First-principles data

- decomposition of surface-bound CH3C to surface-bound CH2C and hydrogen adatom on Rh(100): rev-vdW-DF2 C–H distance in the transition state, breaking bond 1.62 Å, magnitude of the imaginary vibrational wavenumber at the saddle point, slab kept rigid 813 cm⁻¹, q_ads(TS), net Bader charge -0.33 e, ΔZPE‡ (forward) -0.13 eV
- reaction Ir(MeCp)(cod)* → Ir(cyclo[CCH2CH2CHCHCH2CH2CH])(MeCp)* + H* on Ir(211) precovered with 7.7 NH per nm², 1.82 nm² cell, cod: 1,5-cyclooctadiene: rev-vdW-DF2 (remark: DFT didn't follow the whole path) C–H distance in the transition state, breaking bond 1.42 Å, magnitude of the imaginary vibrational wavenumber at the saddle point, slab kept rigid 612 cm⁻¹, q_ads(TS), net Bader charge -0.40 e, ΔZPE‡ (forward) -0.14 eV
- cleavage of Co(CH2CHCH2)(CO)3* into Co(CH2CHCH)(CO)3* + H* on a CoSi2(111) slab terminated by Si and pre-covered by 6.1 CH2CHCH2 per nm², periodic surface cell of 1.49 square nanometres: rev-vdW-DF2 (remark: the surface itself rearranges) C–H distance in the transition state, breaking bond 1.43 Å, magnitude of the imaginary vibrational wavenumber at the saddle point, slab kept rigid 606 cm⁻¹, q_ads(TS), net Bader charge -0.94 e, ΔZPE‡ (forward) -0.17 eV
- H elimination from the cod ligand, Cu(hfac)(cod)* → Cu(cyclo[CCH2CH2CHCHCH2CH2CH])(hfac)* + H*, on Al-terminated θ-CuAl2(001) at a CH3 precoverage of 3.8 nm⁻², 1.83 nm² cell, cod: 1,5-cyclooctadiene, hfac: hexafluoroacetylacetonate: rev-vdW-DF2 (remark: the surface itself rearranges; the search may have missed a lower arrangement of the layer; the barrier may be too low, as DFT didn't follow the whole path) C–H distance in the transition state, breaking bond 1.60 Å, magnitude of the imaginary vibrational wavenumber at the saddle point, slab kept rigid 766 cm⁻¹, q_ads(TS), net Bader charge -2.97 e, ΔZPE‡ (forward) -0.18 eV
- decomposition of surface-bound CH3CH2CH2CH to surface-bound CH3CH2CH2C and hydrogen adatom on Pt(111): rev-vdW-DF2 C–H distance in the transition state, breaking bond 1.33 Å, magnitude of the imaginary vibrational wavenumber at the saddle point, slab kept rigid 71 cm⁻¹, q_ads(TS), net Bader charge 0.00 e, ΔZPE‡ (forward) -0.08 eV
- CH3OH* → CH2OH* + H* on Ru(10-15) with 0.6 p-cymene molecules per nm² preadsorbed, 1.69 nm² cell, cymene: p-cymene: rev-vdW-DF2 (remark: the search may have missed a lower arrangement of the layer) C–H distance in the transition state, breaking bond 1.44 Å, magnitude of the imaginary vibrational wavenumber at the saddle point, slab kept rigid 848 cm⁻¹, q_ads(TS), net Bader charge -0.15 e, ΔZPE‡ (forward) -0.17 eV
- the reaction CH3C(CH2)(CH3)NH2* + O* → CH3C(CH)(CH3)NH2* + OH* on W(110): rev-vdW-DF2 C–H distance in the transition state, breaking bond 1.59 Å, forming H-O bond distance at the TS 1.17 Å, magnitude of the imaginary vibrational wavenumber at the saddle point, slab kept rigid 1155 cm⁻¹, q_ads(TS), net Bader charge -1.40 e, ΔZPE‡ (forward) -0.13 eV
- reaction Hf(MeCp)2* → Hf(cyclo[C(CH2)CHCHCHCH])(MeCp)* + H* on Si-terminated HfSi(210) (axes b < c < a): rev-vdW-DF2 (remark: the barrier may be too low, as DFT didn't follow the whole path) C–H distance in the transition state, breaking bond 1.43 Å, magnitude of the imaginary vibrational wavenumber at the saddle point, slab kept rigid 967 cm⁻¹, q_ads(TS), net Bader charge 0.22 e, ΔZPE‡ (forward) -0.08 eV